Calculated properties

r2SCAN+rVV10 gives Ca₂MnIn₂As₂Te₂ [P6₃/mmc] a calculated band gap of 0.9 eV. r²SCAN gives Zr₅TiNi₆SiAs₅ [P2₁/m] a net moment of 0.0 μB per atom.